First-principles data

BaAgCuS2 [Cmme, #67]
functional: BEEF-vdW
remark: doubtful
conduction-band effective mass: 0.82 m_e

Zr3Ag5(110) surface [P4/mmm, #123], 11.8-Å-thick slab
functional: GGA-PBEsol
N(E) within ~0.2 eV of EF: 0.681 states/eV per atom

MgSn7O8 [Amm2, #38]
functional: SevenNet-0+D3(BJ) (machine-learned potential)
K0: 26 GPa

strontium metatantalate (SrTa2O6) [C2/m, #12], (010) surface, 7.7-Å-thick slab
functional: HLE17
ionization potential (IP): 8.07 eV